Calculated properties

Q: What does r2SCAN+rVV10 give for Rb2VTeSe2 (C2/m)?
A: The number of 5p electrons per tellurium atom in filled states is 4.8, the occupied Te 5p band centre relative to the VBM is -1.56 eV, the number of 4p electrons per selenium atom in filled states is 4.8 and the occupied Se 4p band centre relative to the VBM is -2.49 eV.

Q: What does r2SCAN give for HfTiN (Cmmm)?
A: The average Bader charge of Hf is 0.94 e, the average Bader charge of Ti is 1.09 e and the average Bader charge of N is -2.03 e.

Task: estimate the r2SCAN result for iridium gallium boride (IrGaB) (Cmcm).
Answer: imaginary part of the interband dielectric function at 0.5 eV 20, imaginary part of the interband dielectric function at 0.75 eV 22, imaginary part of the interband dielectric function at 1 eV 16, imaginary part of the interband dielectric function at 1.25 eV 15, imaginary part of the interband dielectric function at 1.5 eV 15 and imaginary part of the interband dielectric function at 2 eV 18

Task: estimate the r2SCAN result for Sc2SbN (P4/nmm).
Answer: mean imaginary dielectric constant ε₂ due to interband transitions at wavelengths of 800 to 2500 nm 14